Calculated properties

According to LC-ωPBE-D3(BJ)/SMD//B3LYP-D4, the process HOCl + GeH(GeH3)3 → HCl + Ge(OH)(GeH3)3 in the aqueous phase (non-ionized species at 1 mol·L⁻¹ in pure water, solvent not modeled explicitly) (remark: checked against only a few measurements) has a free-energy change ΔG from reactants to products at 25 °C of -267.4 kJ/mol. At the DLPNO-CCSD(T)/CBS//B3LYP-D4 plus ωB97M-V/SMD solvation level, the aqueous reaction H2O + Si(OH)3(SiH(SiH3)2) → Si(OH)4 + SiH2(SiH3)2 (undissociated molecules at 1 mol/L in pure water, no explicit solvent) (remark: checked against only a few measurements) shows a free-energy change ΔG from reactants to products at 25 °C of -117.4 kJ/mol. According to ωB97M-V/C-PCM//B3LYP-D4, the process HCl + ZrF3(NH2) → NH3 + ZrF3Cl in the aqueous phase (non-ionized species at 1 mol·L⁻¹ in pure water, solvent not modeled explicitly) (remark: checked against only a few measurements) has a free-energy change ΔG from reactants to products at 25 °C of -81.5 kJ/mol. According to ωB97M-V/SMD//B3LYP-D4, the reaction H2O + Ga(OH)2(NHGaCl2(H2O))(H2O) → Ga(OH)2(NH2)(H2O) + GaCl2(OH)(H2O) in water (non-ionized species at 1 mol·L⁻¹ in pure water, solvent not modeled explicitly) (remark: checked against only a few measurements) has a free-energy change ΔG from reactants to products at 25 °C of -2.2 kJ/mol and a ΔE_elec of reaction of 25.1 kJ/mol. At the ωB97M-V/C-PCM//B3LYP-D4 level, the process Si(NH2)2(NHSiH3)2 + H2O2 → SiH3(NH2) + Si(NH2)2(OOH)(NHSiH3) in the aqueous phase (non-ionized species at 1 mol·L⁻¹ in pure water, solvent not modeled explicitly) (remark: checked against only a few measurements) shows a free-energy change ΔG from reactants to products at 25 °C of -28.7 kJ/mol. At the ωB97M-V/C-PCM//B3LYP-D4 level, the reaction HF + Sc(OH)2(OScCl2(H2O))(H2O) → ScFCl2(H2O) + Sc(OH)3(H2O) in water (non-ionized species at 1 mol·L⁻¹ in pure water, solvent not modeled explicitly) (remark: checked against only a few measurements) shows a free-energy change ΔG from reactants to products at 25 °C of -9.8 kJ/mol. At the LC-ωPBE-D3(BJ)/SMD//B3LYP-D4 level, the aqueous reaction Si(NH2)3(OSi(OH)3) + H3PO4 → Si(OH)(NH2)3 + Si(OH)3(OP(O)(OH)2) (non-ionized species at 1 mol·L⁻¹ in pure water, solvent not modeled explicitly) (remark: checked against only a few measurements) shows a free-energy change ΔG from reactants to products at 25 °C of 15.1 kJ/mol.